DFT results

intermediate in the aqueous cleavage of the Sn-N bond of Sn(OH)3-NHSn(OH)3 (a cluster model of the oxidised surface of a nitride of Sn) by H2O2 (keeping its O-O bond), 3 further explicit waters, etchant at 1 mol/L, a path on which the metal first binds the new group; at this point: with the bond whole and a new group other than water on the metal / ωB97M-V/SMD//B3LYP-D4 / Wiberg bond index of the Sn–N bond to the leaving group: 0.48
second transition state in the aqueous cleavage of the Sn-N bond of Sn(OH)3-NHSn(OH)3 (a cluster model of the oxidised surface of a nitride of Sn) by HF2⁻, 3 further explicit waters, etchant at 1 mol/L, a path on which the metal first binds the new group; at this point: Sn-F forms and H transfer / ωB97M-V/SMD//B3LYP-D4 / Wiberg bond index of the Sn–N bond to the leaving group: 0.53